Simulation summary

formula  space group  case  functional  remark  frequency below which phonons contribute 50% of κL [THz]  phonon mean free path ℓ at which the normalised accumulated κ is 50% [nm]
zinc-blende indium(III) phosphide  -  substitutional B impurity at the P site, neutral, 2 unpaired electrons, 1e20 defects/cm³, 300 K, relaxation-time approximation  HSE06 (partly with r2SCAN force constants) + T-matrix and Boltzmann transport  the same calculation in r2SCAN missed its lab check; leaves out scattering by the defect's spin or reorientation; rough, as its electronic state depends on the k-points  1.6  160
alpha-Ga2O3  R-3c  P on O's site, charge +5, P relaxed off the site, like an interstitial beside a vacancy, no free-carrier scattering, 1e20 defects/cm³, 300 K, relaxation-time approximation  r2SCAN + T-matrix and Boltzmann transport  this method missed its lab check on dopants that give free carriers; the defect's scattering is probably a little low  2.0  53
monoclinic zirconium oxide  -  substitutional Si impurity at the Zr site, neutral, Si relaxed off the site, 1e20 defects/cm³, 300 K, relaxation-time approximation  PBEsol (partly with r2SCAN force constants) + T-matrix and Boltzmann transport  the same calculation in r2SCAN missed its lab check; the host's anharmonic force constants fit less well than usual  2.6  21
bixbyite In2O3  Ia-3  Ni on In's site, S6-symmetric In site, charge -1, 2 unpaired electrons, no free-carrier scattering, 1e20 defects/cm³, 300 K, relaxation-time approximation  r2SCAN + T-matrix and Boltzmann transport  this method missed its lab check on dopants that give free carriers; the defect's scattering is probably a little low; leaves out scattering by the defect's spin or reorientation  1.5  120